Calculated properties

According to r2SCAN+rVV10, Si(111)-(2×2) with adatoms and rest atoms and 2.0 HCl nm⁻² adsorbed on the initially clean surface (cell area 1.53 nm²) (remark: a rebuilt layer, which a real surface needn't reach; this method missed its lab check on level shifts) has a surface-modification-induced change in vacuum level relative to the electrostatic potential at the slab center of 0.20 eV.
According to r²SCAN, an O atom (bonded to 3 In and 1 Zn at 1.89 to 2.25 Å) in amorphous In-Ga-Zn-O (In:Ga:Zn = 10:1:1) (quenched sample no. 6, free of defects) (remark: such values missed their lab check; a learned potential made the glass) has a ¹⁷O quadrupole coupling constant (C_Q) of -1.34 MHz and an asymmetry parameter η of the electric field gradient tensor of 0.71.
According to LAK with a full core hole on r2SCAN geometries, an O atom (neighbours Ga at 1.85 Å (which has 4 O), In at 2.03 Å (4 O), In at 2.18 Å (5 O); 2.21 Å from the defect) at an O vacancy (charge +2; the missing O was bonded to 3 In and 1 Ga; nearest metals In at 2.2 Å, In at 2.3 Å, In at 2.5 Å, Ga at 2.6 Å and Ga at 3.1 Å) in amorphous In-Ga-Zn-O (In:Ga:Zn = 2:1:3) (convolved with a 1 eV broadening function, energies calibrated on the observed peak of ZnO) (remark: such values missed their lab check; a learned potential made the glass) has an O K-edge absorption threshold (taken at a cross-section of 0.25 Mb) of 531.26 eV, a center of gravity of the O K-edge absorption from 528 to 548 eV of 538.55 eV, an oxygen K-edge absorption peak energy (1st of 4 peaks) of 533.3 eV, a hν at the 2nd of 4 O K-edge absorption maxima of 535.0 eV, a hν at O K-edge XAS peak 3 of 4 of 537.4 eV and an O K-edge NEXAFS peak position (4th of 4) of 543.6 eV.
At the PBE0-D3(BJ) on r2SCAN+rVV10 geometries level, the reaction Si-N + HBr → Si-Br + H-N of one molecule with one Si-N bond in Si4O5N2 with an amorphous structure (for the bond with the lowest-energy transition state found) (remark: barely checked against measurements; a learned potential made the glass; probably about 0.2 eV too low, to judge by coupled cluster on molecules; the attacked bond doesn't fully break) shows an E_act with respect to the molecule's most favorable state next to the bond of 0.19 eV.
At the ωB97M-V/C-PCM//B3LYP-D4 level, the reaction Si(OH)2(NH2)2 + H2O2 → NH3 + Si(OH)2(NH2)(OOH) in aqueous solution (undissociated species, c = 1 mol/L, pure H2O as implicit solvent only) (remark: checked against only a few measurements) shows a Δ_rG(25 °C) of -32.7 kJ mol⁻¹.
At the r²SCAN level, an O atom (bonded to 2 Ga; 3.78 Å from the defect) at an O vacancy (charge 0; the missing O was bonded to 3 Ga; nearest metals Ga at 1.4 Å, Ga at 1.7 Å, Ga at 2.5 Å, Ga at 3.3 Å and Ga at 3.4 Å) in amorphous Ga2O3 (remark: not checked against measurements; a learned potential made the glass; with the core hole its sign may differ) shows an initial-state oxygen 1s core-electron binding energy minus its mean value in the film without defects of 0.31 eV and a change in the atom's initial-state O 1s binding energy on introducing the defect of 0.05 eV.
According to a mean-field microkinetic model on rev-vdW-DF2 (worse than guessing on published processes), thermal ALD of NiSi on Ni/Si-terminated NiSi(010) (axes b < a < c) from Ni(EtCp)2, then Si2H6 (doses: 10 Pa for 2 s then 100 Pa for 10 s, with 5 s purges) (remark: this model missed its lab check; growth from the precursor alone may be false; the model has no sink for the precursor's carbon, so any that stays limits growth; no growth of NiSi; that may be false, as this functional puts deposition too far uphill) has a net areal density of Ni atoms added per cycle at 100 °C of 0.011 atoms/nm² and a net areal density of Si atoms added per cycle at 100 °C of 0.022 atoms/nm².
According to r2SCAN+rVV10, a single gallium adatom on the (111) surface of TiN with a full monolayer of oxygen where the next nitrogen layer would be (remark: an idealized termination) has a d_min(adatom–O) at the saddle point of the lowest-energy hopping path of 2.14 Å, an adatom z coordinate at the saddle point of the easiest hop, with the clean surface's topmost atom at z = 0 of 1.77 Å, a Bader charge at the saddle point of the lowest-barrier hop of 0.80 e and an adatom local spin magnetic moment, magnitude, by Hirshfeld analysis at the saddle of the minimum-barrier hop of 0.00 μB.
According to transition-state theory on HSE06//r2SCAN+rVV10 with r2SCAN+rVV10's prefactor, a single Mg atom adsorbed on monolayer MoSe2 (remark: the same calculation in r2SCAN+rVV10 missed its lab check on barriers; only a scale, as the barrier is under 3 kT) has a single-path hopping rate in the most favourable direction at 25 °C of 9e+11 s⁻¹, a single-path hopping rate in the most favourable direction at 100 °C of 1.2e+12 s⁻¹, a single-path hopping rate in the most favourable direction at 250 °C of 1.7e+12 s⁻¹ and a single-path hopping rate in the most favourable direction at 400 °C of 2.1e+12 s⁻¹.
According to rev-vdW-DF2, an ordered monolayer of the phosphonic acid C8H19O3P (R-PO(OH)2 → RPO3H* + H*, R = octyl, H* on a surface anion) on bare rutile GeO2(110) (2.8 molecules per nm², 1 per cell) (remark: this kind of calculation missed its lab check; sensitive to the slab's thickness; such changes were mostly too negative) has a ΔΦ (vacuum level shift, no band bending) of -2.38 eV.
According to RPBE on rescaled r2SCAN geometries, a freestanding 1.19 nm thick membrane with (111) surface orientation, made of Au (space group Fm-3m) (5-atomic-layer slab, ordered O adsorption on the top side at a coverage of 6.8 × 10¹⁴ atoms/cm², conduction along [1-21] at 300 K) (remark: not checked against measurements; partly reconstructed from the ideal cut) has a ballistic conductance per unit width for a Fermi level shift of -0.2 eV of 9.67 G₀/nm, a ballistic conductance per unit width for a Fermi level shift of -0.1 eV of 9.80 G₀/nm, a ballistic conductance per unit width for a Fermi level shift of +0.1 eV of 9.22 G₀/nm and a ballistic conductance per unit width for a Fermi level shift of +0.2 eV of 9.34 G₀/nm.
According to HSE, Ir on Ga's site in zinc-blende GaAs (space group F-43m) (net spin 2 μB at charge 0 and 3 μB at charge -1) (remark: the spin is unsure; such energies were too low in their lab check) has a vertical emission energy for radiative electron capture at charge state 0 of 0.36 eV, a vertical photoionization energy for electron emission from charge state -1 of 0.65 eV, a vertical emission energy for radiative capture of a hole by the defect in charge state -1 of 0.70 eV and a vertical hole photoionization energy of the defect in charge state 0 of 0.99 eV.
At the r²SCAN level, an O atom (of a hydroxyl; neighbours In at 2.22 Å (which has 5 O), In at 2.26 Å (5 O), In at 2.27 Å (6 O); H at 1.002 Å; 1.0 Å from the defect) at interstitial H (charge +1; as a hydroxyl; nearest metals In at 2.5 Å, In at 2.6 Å, In at 2.7 Å, In at 2.8 Å and Zn at 2.9 Å) in amorphous In-Zn mixed oxide with a molar In-to-Zn ratio of 5:1 (remark: not checked against measurements; a learned potential made the glass; without the cell's charged background, about 0.2 eV higher per unit of positive charge; with the core hole its sign may differ) shows an initial-state oxygen 1s core-electron binding energy minus its mean value in the film without defects of 0.72 eV and a change in the atom's initial-state O 1s binding energy on introducing the defect of 0.73 eV.
At the r²SCAN level, an O atom (bonded to 2 In and 1 Ga; 3.27 Å from the defect) at an O vacancy holding one H (charge +1; as H on metal; the missing O was bonded to 2 In and 1 Ga; nearest metals Ga at 1.8 Å, In at 2.2 Å, In at 2.3 Å, In at 3.6 Å and Ga at 3.7 Å) in amorphous In-Ga-Zn-O (In:Ga:Zn = 3:2:1) (remark: such values missed their lab check; a learned potential made the glass) shows a ¹⁷O quadrupole coupling constant (C_Q) of 5.57 MHz and an asymmetry parameter η of the electric field gradient tensor of 0.24.
According to PBEsol + Kubo-Greenwood, Ru30Ta45N25 as a non-crystalline solid (melt-quenched, static structure) (remark: the same calculation in r2SCAN missed its lab check on glasses; a learned potential made the glass) has a residual resistivity of 189 μΩ-cm.
At the HISS level, O-site N near the a-Al2O3/a-InGaZn4O7 interface (within non-crystalline Al2O3, 0.3 Å from interface no. 1) (remark: one site in one model; the same calculation in HSE06 missed its lab check) shows an E(+1/-1) − E_V, with E_V of amorphous InGaZn4O7 of 1.67 eV.
At the GGA-PBEsol level, the band of the O-H stretch of hydrogen-bonded OH bonded to Si (2 modes per cell) at the reacting site before the step Hf-O-H* + SiH(NMe2)3 → Hf-O-SiH(NMe2)2* + HNMe2 (earlier: HfCl4 binds at O-H and loses Cl as HCl, then H2O replaces the grafted group's Cl with OH, releasing HCl (three times)) on OH-terminated α-cristobalite SiO2(101) with 4.9 single Si-OH groups per nm² (simulation cell of 1.6 nm²) shows a mean length of the bonds involved in the stretch of 1.004 Å.
According to rev-vdW-DF2, scission of surface-bound CH2OH into surface-bound CH2 and OH on the Co/Si termination of CoSi2(110) (remark: this method missed its lab check) has an activation energy from the adsorbed reactant of 0.42 eV.
According to ωB97M-V/SMD//B3LYP-D4, the third transition state in the aqueous cleavage of the Si-O bond of Si(OH)2-O in the ring Si(OH)2O(SiH2O)4 (a cluster model of SiO2) by two HF (3 further explicit waters, etchant at 1 mol/L, its parts already together, associative path; at this point: Si-O breaks) (remark: a structure keeps a stray imaginary mode) has a WBI(Si–O_leaving) of 0.23, a net atomic charge of the silicon centre from intrinsic atomic orbitals of 1.94 e and an IAO-derived partial atomic charge on the O being displaced of -0.86 e.
According to LDA, antipolar o-HfO2 (Pbca) with 12.5% Al cation substitution compensated by 3.12% vacancies on the O sublattice (film constrained in plane to the (001) net of the polar phase, biaxially strained by +2%, own lowest-energy orientation, alloy modeled by one Hf28Al4O62 SQS) (remark: not checked against measurements) has a short lattice constant of the pseudocubic cell of 4.821 Å, an intermediate pseudocubic lattice constant of 5.035 Å and a maximum pseudocubic lattice parameter of 5.286 Å.
At the r²SCAN level, an O atom (bonded to 3 Ga; 3.53 Å from the defect) at interstitial H (charge -1; as H on metal; nearest metals Ga at 1.5 Å, Ga at 2.7 Å, Ga at 2.8 Å, Ga at 2.9 Å and Ga at 3.1 Å) in amorphous In-Ga mixed oxide with a molar In-to-Ga ratio of 1:5 (remark: such values missed their lab check; a learned potential made the glass; usually not the lowest form at this charge) shows a ¹⁷O quadrupole coupling constant (C_Q) of 5.08 MHz and an asymmetry parameter η of the electric field gradient tensor of 0.38.
At the r2SCAN with a full core hole level, an O atom (of a hydroxyl; neighbours Ga at 1.88 Å (which has 4 O), In at 2.18 Å (6 O); H at 0.969 Å; 0.97 Å from the defect) at interstitial H (charge +1; as a hydroxyl; nearest metals Ga at 2.4 Å, In at 2.6 Å, Zn at 2.7 Å, Ga at 2.9 Å and Zn at 3.4 Å) in InGaZnO4 (amorphous, low density, 5.24 g/cm³) (convolved with a 1 eV broadening function, energies calibrated on the observed peak of ZnO) (remark: not checked against measurements; a learned potential made the glass) shows a cross section at the 1st of 3 maxima in the O K-edge NEXAFS spectrum of 1.89 Mb, an O K-edge absorption cross section at the 2nd of 3 peaks of 0.84 Mb and a peak absorption cross section σ_peak at the oxygen K edge (3rd peak out of 3) of 0.54 Mb.
At the PBEsol on r2SCAN geometries level, the recoil ejection of AlF from the surface of reconstructed variant of F-bearing amorphous Al2O3 (AlF recoiling as a unit along the outward normal, bound to the surface by 3 Al–O bonds, its Al initially 1.40 Å below the uppermost atom, 1.11 nm² supercell at 0 K) (remark: not checked against measurements; a learned potential made the glass) shows a rigid separation energy of neutral AlF from the surface (no atoms relaxed) of 10.53 eV.
According to r2SCAN+rVV10, an α-In2Se3-type AlInSe3 monolayer ordered Se-Al-Se-In-Se upward (coherent polarization reversal at fixed lattice, polar form having its fourfold metal below) (remark: not checked against measurements) has a ΔE_sw from the polar form of 255.85 meV per 5-atom cell and a back-switching barrier from the reversed form of 61.92 meV per 5-atom cell.